{"compound": "CeRu2P2(100)", "space_group": "#139", "system": "thickness t = 4.0 Å", "method": "SevenNet-l3i5 (machine-learned potential)", "surface energy σ [J/m2]": 1.2}
{"compound": "Pt4CuAl3(100)", "space_group": "#69", "system": "thickness t = 9.9 Å", "method": "DFT (PBEsol)", "surface energy σ [J/m2]": 1.9}
{"compound": "Lu2TiO5", "space_group": "Cmcm", "system": "(001) surface, 5.1 Å film", "method": "MACE-MPA-0+D3(BJ) (machine-learned potential)", "surface energy σ [J/m2]": 1.8}
{"compound": "TaMo2CN2", "space_group": "P-6m2", "system": "(11-20) surface, 4.3 Å film", "method": "GAM", "remark": "doubtful: it includes the strain energy of another functional's geometry", "surface energy σ [J/m2]": 2.6}
{"compound": "Ni7Ge2Si", "space_group": "I4/mmm", "system": "(100) surface, 3.6 Å film", "method": "PET-OMat-S (machine-learned potential)", "surface energy σ [J/m2]": 1.7}
{"compound": "Au3Cu2", "space_group": "Immm", "system": "(001) surface, 7.5 Å film", "method": "DFT (PBEsol)", "surface energy σ [J/m2]": 1.3, "experiment": "Cu0.4Au0.6 (alloy): mean surface energy = 0.91 J/m² (1123 K)"}
{"compound": "InSb2Se(010)", "space_group": "#2", "system": "thickness t = 14.0 Å", "method": "DFT (PBEsol)", "surface energy σ [J/m2]": 0.1}
{"compound": "Pd5Sn(010)", "space_group": "#65", "system": "thickness t = 11.4 Å", "method": "HSE06 hybrid DFT", "remark": "doubtful: it includes the strain energy of another functional's geometry", "surface energy σ [J/m2]": 1.5}